formula; method; remark; segregation energy from its most stable site in bulk Rh (negative if bound) [eV]
S diffusion along the Σ11 (113)[1-10] symmetric tilt grain boundary in fcc Rh; GGA-PBEsol; the same calculation in r2SCAN missed its lab check; -0.68